InGaAlN3 in Cc, Hg-for-In substitution, 1 in 6 by v2-sregTM => total spin moment ms of the cell 0.999 Bohr magnetons, maximum atom-resolved spin moment 0.367 Bohr magnetons